DFT results

compound, space group, case, method, remark, minimum nearest-neighbour distance [Å]
Au2Ga5, C2/c, -, PBEsol, -, 2.556
Pt5P2, C2/c, -, r2SCAN, -, 2.305
NaBi2NbO6, P21/c, -, HSE06, -, 1.982
IrRh2Co4, C2/m, -, PBEsol, -, 2.487
Mg2CdO3, Cc, -, HSE06, -, 1.960
PbBiO2F, P2_1/m, -, HSE06, -, 2.264
Y6BSe3S2, C2/m, -, r2SCAN, -, 2.591
BaAg2SiS2Te2, C2, -, r2SCAN, -, 2.115
TiPt2Zn2, C2/m, -, r2SCAN, -, 2.564
Cs4RhO4, C2/m, -, r2SCAN, -, 1.916
ZrTi2Te4, C2/m, -, r2SCAN, -, 2.740
InGa3Al2As6, C2, -, HSE06, -, 2.459
IrIn, C2/m, -, PBEsol, -, 2.666
Bi3AsSe2, C2/c, -, r2SCAN, -, 2.940
SrCa4Au2, P2_1/m, -, r2SCAN, -, 2.989
TaW4Mo, P21/m, -, r2SCAN, -, 2.710
K2Cd3SnP4, Cm, -, r2SCAN, -, 2.500
Li2CaBr4, C2/m, -, HSE06, -, 2.491
Hf2Ti4In3, C2/m, -, r2SCAN, -, 2.843
Na3ErCl6, P2_1/c, -, PBEsol, -, 2.586
Rb2BaSn2Se4, C2/m, -, r2SCAN, -, 2.638
RbNaHgF6(11-20) slab, P312, film 8.8 angstroms in thickness, r2SCAN, "doubtful: the cells may differ in a second way, such as a distortion that only some of them made, so their differences needn't come from the stated change", 1.928
ZrF4, P21/c, -, HSE06, -, 2.036
AgZnGaS3, Cm, -, HSE06, -, 2.229